harmonic transition-state theory on rev-vdW-DF2 run on elementary step Si3H8* → SiH3SiH2SiH2* + H* on CoSi(100) (Co/Si termination) precovered with 1.9 cyclopentadienyl (Cp) per nm², slab cell with a surface area of 1.56 nm² (remark: this method missed its lab check on clean surfaces' barriers; an adsorbate has partly split) finished: 300 °C reverse rate constant per site at unit coverages, log10(k/s⁻¹) = 7.0
r2SCAN+rVV10 run on hydroxylated monoclinic HfO2 (-111) with terminal and bridging OH densities of 2.3 and 2.3 nm⁻² respectively, reaction O-H* + SiH4 → O-SiH3* + H2 (first ligand exchange), A_cell = 1.31 nm² (remark: the saddle may be that of another motion) finished: ΔE_ZPE for the forward barrier from the adsorbed state = -0.02 eV, ΔZPE‡ relative to the separated reactants = 0.10 eV